| crystal | symmetry | case | method | remark | result |
|---|---|---|---|---|---|
| GaAlBAs$_{3}$ | Pm | selenium-on-arsenic substitution (site 6 of 6), 1 in every 24 substituted | PBEsol | doubtful | mean dopant-site bond length (CN = 2) 2.222 Å |
| ZnCd$_{5}$Se$_{3}$TeS$_{2}$ | Pm | - | LDA | doubtful: it includes the strain energy of another functional's geometry | E$_{f}$ -0.55 eV per atom |
| Ru2CoCu4Al | R3m | Zn substituting for Al, 1 in 4 | r2SCAN+rVV10 | - | substitutional energy 1.07 eV |
| perovskite CsCaH$_{3}$ | - | - | r²SCAN | - | Poisson's ratio (Voigt–Reuss–Hill average) 0.174; longitudinal wave speed c$_{L}$ in a polycrystal 4.200 km/s; aggregate shear-wave velocity V$_{S}$ 2.637 km/s; elastic-constant Debye temperature T$_{D}$ 320.8 K |
| ScCr2Te4 | C2/m | (001) surface, 6.1 Å film | TASK | - | DOS near E$_{F}$ (about ±0.2 eV) 0.522 states/eV per atom; spin polarization around the Fermi energy 82.86 %; maximum local spin moment 3.863 μB |
| In3P2As | P63mc | - | PET-OMat-S (machine-learned potential) | - | bulk modulus K 53 GPa |
| MoPt3Ni3 | P63/m | - | HSE12s | - | theoretical E$_{gap}$ 0.00 eV |
| La$_{2}$Y$_{2}$Ge$_{2}$O(100) surface | I4/mmm | d$_{slab}$ = 9.1 Å | r2SCAN+D3(BJ)-ATM | - | DOS near E$_{F}$ (about ±0.2 eV) 0.844 states/eV per atom |
| La2NiRuO6 | P21/c | (010) surface, 11.3 Å film | HISS | - | theoretical E$_{gap}$ 2.89 eV |
| lanthanum palladium platinum silicide (La$_{2}$PdPtSi$_{2}$) | Pc | - | AM05 | doubtful: it includes the strain energy of another functional's geometry | E$_{f}$ -1.02 eV per atom |
| cesium silver lead chloride (Cs$_{2}$AgPbCl$_{6}$) | Fm-3m | - | PBEsol | - | bulk modulus K 32 GPa |
| CaSc$_{2}$Pd$_{2}$ intermetallic | P4/mbm | (100)-oriented surface, d$_{slab}$ = 7.8 Å | PBEsol | - | specific surface energy 1.21 J m⁻² |
| La$_{3}$Pt$_{4}$Zn$_{2}$Cd$_{2}$ intermetallic | Imm2 | - | PET-OMAD-S (machine-learned potential) | - | average volume per atom 21.3 Å^3/atom |
| SrRhAuGa$_{2}$ intermetallic | P4/nmm | (110)-oriented surface, d$_{slab}$ = 8.7 Å | PBEsol | - | E$_{vac}$ − E$_{F}$ 3.78 eV |
| MgLa$_{4}$Cu intermetallic | P4/mmm | - | HSE06 | - | theoretical E$_{gap}$ 0.00 eV |
| Sc$_{3}$AsTe$_{3}$ | P2$_{1}$/m | neutral scandium vacancy defect (next to 1 As and 5 Te), 28-atom supercell, referenced to the pure elements | HSE06 | doubtful: it includes the strain energy of another functional's geometry | E$_{f}$ 5.98 eV |
| Ta2W3 | - | (001) film, about 8 Å thick ({100} on the underlying cubic axes) | PBEsol | - | lattice constant a 3.195 Å; ⟨d$_{NN}$⟩ 2.685 Å; vertical height h between the lowest and highest atoms 6.063 Å |
| Ti$_{5}$Ni$_{6}$Al intermetallic | Immm | (001)-oriented surface, d$_{slab}$ = 12.0 Å | vdW-DF2 | doubtful: it includes the strain energy of another functional's geometry | specific surface energy 1.49 J m⁻² |
| RhZn$_{15}$ intermetallic | P312 | neutral zinc vacancy defect (site 2 of 5), 48-atom supercell, Rh-rich conditions | PBEsol | - | E$_{f}$ 0.19 eV |
| sodium nickel lead oxide (Na$_{2}$NiPbO$_{4}$) | P2/m | neutral sodium vacancy defect (site 1 of 2), supercell of 32 atoms | r²SCAN | - | theoretical max. energy gap near E$_{F}$ 0.406 eV; theoretical E$_{LUMO}$ − E$_{HOMO}$ 0.000 eV |
| IrCo$_{8}$ intermetallic | I4/mmm | - | PBEsol | - | elastic tensor component C$_{13}$ 190.4 GPa; elastic tensor component C$_{33}$ 336.8 GPa; elastic tensor component C$_{44}$ 169.4 GPa; maximum local spin moment 1.674 μB; Poisson's ratio (Voigt–Reuss–Hill average) 0.283; longitudinal wave speed c$_{L}$ in a polycrystal 5.973 km/s |
| hafnium manganese arsenide (HfMn$_{4}$As$_{2}$) | P4$_{2}$/mnm | (100)-oriented surface, d$_{slab}$ = 10.4 Å | mBEEF | - | DOS near E$_{F}$ (about ±0.2 eV) 0.732 states/eV per atom; spin polarization around the Fermi energy -12.14 %; maximum local spin moment 3.864 μB |
| vanadium platinum arsenide (V$_{12}$Pt$_{3}$As) | Pmmm | neutral platinum-on-vanadium antisite (site 2 of 5), supercell of 32 atoms | PBEsol | - | DOS near E$_{F}$ (about ±0.4 eV) 1.051 states/eV per atom |
| magnesium tin oxide (MgSn$_{2}$O$_{3}$) | Pmmn | neutral interstitial oxygen, 24-atom supercell, referenced to the pure elements | LDA | doubtful: it includes the strain energy of another functional's geometry | E$_{f}$ -2.76 eV |
| Ti$_{2}$Pd$_{2}$In intermetallic | P4/mbm | (100)-oriented surface, d$_{slab}$ = 7.4 Å | HISS | doubtful: it includes the strain energy of another functional's geometry | specific surface energy 1.88 J m⁻² |
| HfTi$_{2}$C$_{2}$N(110) surface | I4mm | d$_{slab}$ = 8.8 Å | PBEsol | - | DOS near E$_{F}$ (about ±0.2 eV) 0.238 states/eV per atom |
| Fe$_{5}$Ga$_{2}$Al intermetallic | I4/mmm | tin-on-gallium substitution, 12.5% Sn substitution | PBEsol | doubtful: the cells may be in different spin or electronic states, so their differences needn't come from the stated change | lattice constant a 4.010 Å; cell length c 11.33 Å; mean dopant-site bond length (CN = 14) 2.672 Å; ΔV/V (per-atom volumes) -0.872 % |
| Au$_{2}$Al intermetallic | - | (110) slab, thickness ≈ 8 Å, Mg substituted for the outermost Al | HSE06 | - | theoretical E$_{gap}$ 0.00 eV |
| beryllium copper gallium sulfide (Be$_{2}$CuGaS$_{4}$) | I-42m | - | PBEsol | - | direction-averaged optical dielectric constant 6.682; n$_{∞}$ (orientational average) 2.585; optical anisotropy Δn (n$_{e}$ − n$_{o}$) 0.023 |
| MgZrNi$_{2}$Bi$_{2}$ intermetallic | I-42d | (110)-oriented surface, d$_{slab}$ = 10.9 Å | HSE06 | - | theoretical E$_{gap}$ 0.20 eV |
| tantalum vanadium silicide (TaVSi) | Pnma | (001)-oriented surface, d$_{slab}$ = 3.9 Å | HSE12s | - | DOS near E$_{F}$ (about ±0.2 eV) 0.506 states/eV per atom |
| HfTi$_{5}$Co$_{4}$Li$_{6}$ intermetallic | Amm2 | - | MACE-MPA-0 (machine-learned potential) | - | average volume per atom 15.2 Å^3/atom |